First-principles data

r2SCAN meta-GGA gives zirconium at the coincidence-lattice interface between the (110) face of Mo and the (0001) face of Ru (on the most compressed Mo site, 1 solute/1.05 nm², 15:16 surface cells, twisted by 24.7°, Ru strained by 3% and 0.9% in plane) (remark: not checked against measurements; an idealized interface, with no sites tried inside the Ru) a solute binding energy relative to a substitutional site in bulk Mo, negative if bound of -0.14 eV.